Calculated properties

Q: What does r²SCAN give for Rh3NiSi8 [Pm-3m] (remark: doubtful)?
A: The mixing energy relative to NiSi2 and RhSi2 in the Fm-3m structure is -27.17 meV per atom.